RPBE predicts that C at the Σ9 (221)[1-10] symmetric tilt grain boundary in bcc Mo (one solute atom per 0.89 nm²) (remark: only its sign in r2SCAN was checked against measurements) has a solute-induced change in the work of separation per solute atom in the Rice-Wang model, lowest-energy site on either fracture surface (negative = embrittling) of 0.50 eV.
RPBE gives the t-WSi<sub>2</sub>(110)/Si-terminated 3C-SiC(111) coincidence interface containing interstitial N (A = 0.71 nm² per solute, coincidence lattice of 4:9 surface meshes, azimuthal rotation 0.2°, SiC strained by -1.7% and -2.5%) (remark: the same calculation in r2SCAN missed its lab check; an idealized interface, with no sites tried inside the SiC; includes a transfer of charge that parted faces wouldn't have) a Rice-Wang change in work of separation per solute atom, solute on the SiC fracture surface (negative if embrittling) of -0.90 eV.
PBEsol gives substitutional Cu on the Al site at the Σ3 (111)[1-10] symmetric tilt grain boundary of CsCl-type IrAl (areal solute density 1/0.62 nm⁻²) (remark: not checked against measurements; the fracture surfaces are metastable) a solute-induced change in the work of separation per solute atom in the Rice-Wang model, lowest-energy site on either fracture surface (negative = embrittling) of 0.05 eV.
PBEsol gives interfacial Ti at coincident Mo(110)/w-AlN(000-1) (N-terminated) (A = 0.84 nm² per solute, coincidence lattice of 6:5 surface meshes, azimuthal rotation 19.5°, AlN strained by 1.4% and -0.6%) (remark: the same calculation in r2SCAN missed its lab check; an idealized interface, with no sites tried inside the AlN) a Δ(2γ_int) per solute atom in the Rice-Wang model, solute on the Mo fracture surface (negative = embrittling) of 0.49 eV.
RPBE gives Bi segregated at the Σ5 (310)[001] symmetric tilt grain boundary in fcc Cu (areal solute density 1/0.81 nm⁻²) (remark: only its sign in r2SCAN was checked against measurements) a solute-induced change in the work of separation per solute atom in the Rice-Wang model, solute staying where cleavage leaves it (negative = embrittling) of -0.90 eV.
RPBE gives Si at the Ir(111)/TiN(111) coincidence interface with Ti-terminated TiN (A = 1.02 nm² per solute, coincidence lattice of 16:13 surface meshes, azimuthal rotation 13.9°, TiN strained by 0.8% and 0.8%) (remark: the same calculation in r2SCAN missed its lab check; an idealized interface, with no sites tried inside the TiN; the conductor would break within itself first) a Rice-Wang change in work of separation per solute atom, solute on the TiN fracture surface (negative if embrittling) of 0.01 eV.
RPBE gives fluorine interstitial at the coincident-site interface joining NiAl(110) to the Si-terminated 3C-SiC(111) face (A = 1.16 nm² per solute, coincidence lattice of 10:14 surface meshes, azimuthal rotation 10.9°, SiC strained by 1.4% and -0.6%) (remark: the same calculation in r2SCAN missed its lab check; an idealized interface, with no sites tried inside the SiC) a Rice-Wang change in work of separation per solute atom, solute on the NiAl fracture surface (negative if embrittling) of -1.28 eV.
RPBE gives interstitial C at the metastable form of the coincidence interface of NiAl(110) with N-terminated wurtzite AlN(000-1) (A = 0.93 nm² per solute, coincidence lattice of 8:11 surface meshes, azimuthal rotation 12.4°, AlN strained by 3.7% and -2.7%) (remark: the same calculation in r2SCAN missed its lab check; an idealized interface, with no sites tried inside the AlN; the clean interface may be only metastable; the conductor would break within itself first; the fracture surfaces are metastable) a Rice-Wang change in work of separation per solute atom, solute on the NiAl fracture surface (negative if embrittling) of -0.05 eV.
PBEsol predicts that Ti at the coincidence interface of Mo(110) with bcc Ta(110) (one solute atom per 0.63 nm², matched at 9:8 surface cells, rotated by 19.5°, Ta strained by 1.1% and 1.1%) (remark: the same calculation in r2SCAN missed its lab check; an idealized interface, with no sites tried inside the Ta; an atom of the conductor has entered the other material) has a Δ(2γ_int) per solute atom in the Rice-Wang model, solute on the Ta fracture surface (negative = embrittling) of 1.46 eV.
PBEsol predicts that hcp Ru (10-11)[1-210] symmetric tilt grain boundary containing C (areal solute density 1/0.66 nm⁻²) (remark: only its sign in r2SCAN was checked against measurements) has a solute-induced change in the work of separation per solute atom in the Rice-Wang model, lowest-energy site on either fracture surface (negative = embrittling) of -1.81 eV.
PBEsol gives Zn at the coincidence interface of Ru(0001) with Al-terminated α-Al2O3(0001) (A = 0.76 nm² per solute, coincidence lattice of 3:1 surface meshes, azimuthal rotation 30°, Al<sub>2</sub>O<sub>3</sub> strained by -1.6% and -1.6%) (remark: the same calculation in r2SCAN missed its lab check; an idealized interface, with no sites tried inside the Al2O3; the cell's two interfaces act on each other across the thin layer) a Δ(2γ_int) per solute atom in the Rice-Wang model, solute on the Ru fracture surface (negative = embrittling) of -0.52 eV.
PBEsol predicts that tungsten segregated at the Mo(110)∥Ti(0001) coincidence interface (1.05 nm² of interface per solute atom, supercell with 15:14 surface cells, rotation angle 0.4°, in-plane strains in Ti of 1.4% and -0.6%) (remark: the same calculation in r2SCAN missed its lab check; an idealized interface, with no sites tried inside the Ti; the partner has distorted; a lower, rearranged form isn't counted) has a Δ(2γ_int) per solute atom in the Rice-Wang model, solute on the Ti fracture surface (negative = embrittling) of 3.05 eV.
r²SCAN gives Mn-doped Σ11 (113)[1-10] symmetric tilt grain boundary in fcc Rh (areal solute density 1/0.84 nm⁻²) (remark: only its sign was checked against measurements) a solute-induced change in the work of separation per solute atom in the Rice-Wang model, lowest-energy site on either fracture surface (negative = embrittling) of -0.28 eV and a W<sub>sep</sub>(segregated) − W<sub>sep</sub>(clean), solute at the lowest-energy site on either fracture surface of -0.05 J m-2.
RPBE gives interstitial C at the coincidence interface of tetragonal MoSi2(110) with TiN(001) (one solute atom per 1.06 nm², matched at 6:12 surface cells, rotated by 1.7°, TiN strained by 2.7% and -3.8%) (remark: the same calculation in r2SCAN missed its lab check; an idealized interface, with no sites tried inside the TiN) a Rice-Wang change in work of separation per solute atom, solute on the MoSi<sub>2</sub> fracture surface (negative if embrittling) of -0.70 eV.
rev-vdW-DF2 predicts that S substituting for Co at the coincidence interface of B20 CoSi(001) with two sheets of graphene (one solute in every 0.77 nm², 4:15 surface cells coincident, 15° twist, graphene lattice strained by 0.8% and -3%) (remark: the same calculation in r2SCAN missed its lab check; an idealized interface, with no sites tried inside the graphene; the interface was relaxed in a higher electronic state; a lower, rearranged form isn't counted) has a Rice-Wang change in work of separation per solute atom, solute on the CoSi fracture surface (negative if embrittling) of -0.62 eV.
RPBE gives manganese segregated at the Mo(001)∥TiN(001) coincidence interface (A = 0.79 nm² per solute, coincidence lattice of 8:9 surface meshes, azimuthal rotation 45°, TiN strained by -0.7% and -0.7%) (remark: the same calculation in r2SCAN missed its lab check; an idealized interface, with no sites tried inside the TiN) a Rice-Wang change in work of separation per solute atom, solute on the TiN fracture surface (negative if embrittling) of 3.14 eV.